DFT results

Zr4EuSr3O12 (Pm); r2SCAN; magnetisation: 0.29 T
CrCdF6 (R-3); r2SCAN+U; magnetisation: 0.22 T
Mn5V3Hf4 (Amm2); r2SCAN; magnetisation: 0.28 T; spin polarisation at Fermi level: -4 %
V4BiEu3O16 (C222); r2SCAN; magnetisation: 0.62 T
NpRb2I4Br2 (C2/m); r2SCAN+rVV10; magnetisation: 0.095 T
BaV8O16 (P-1); r2SCAN+U; magnetisation: 0.40 T
K3TiF6 (P-1); r2SCAN+U; magnetisation: 0.069 T
V5Ru2Ir (I4/mmm); r2SCAN; magnetisation: 0.16 T; spin polarisation at Fermi level: 68 %
Ag5RbF8 (C2/m); r2SCAN; magnetisation: 0.11 T; spin polarisation at Fermi level: -100 %
Pd2Ni7Fe3 (C2/m); r2SCAN; magnetisation: 1.21 T; spin polarisation at Fermi level: -68 %
UAuKSe3 (Cmcm); r2SCAN+rVV10; magnetisation: 0.15 T
Zr6OsCl15 (Im-3m); r2SCAN+rVV10; magnetisation: 0.021 T; spin polarisation at Fermi level: -84 %
RuNi2NaO6 (R3); r2SCAN+U; magnetisation: 0.11 T
Pd2FeSc3 (P4/mmm); r2SCAN; magnetisation: 0.14 T; spin polarisation at Fermi level: -28 %
PuTl2Br2Cl4 (C2/m); r2SCAN+rVV10; magnetisation: 0.17 T
PuPaNa2S4 (P2/m); r2SCAN; magnetisation: 0.43 T; spin polarisation at Fermi level: 100 %
Co4TaHf (F-43m); r2SCAN; magnetisation: 0.71 T; spin polarisation at Fermi level: 43 %
KBaPuBr6 (P42nm); r2SCAN+U; magnetisation: 0.15 T
VNpBaO6 (P312); r2SCAN+U; magnetisation: 0.16 T
NbV6Mo2 (C2/m); r2SCAN; magnetisation: 0.13 T; spin polarisation at Fermi level: -11 %
PuSr3N4 (Fmm2); r2SCAN; magnetisation: 0.17 T
RuNi3Ca2As4 (P-4m2); r2SCAN; magnetisation: 0.047 T; spin polarisation at Fermi level: 5 %
Rb4CaPu3O8 (R-3m); r2SCAN+U; magnetisation: 0.56 T; spin polarisation at Fermi level: 100 %
SnGaAg2Se4 (I-4); r2SCAN+rVV10; magnetisation: 0.024 T; spin polarisation at Fermi level: 18 %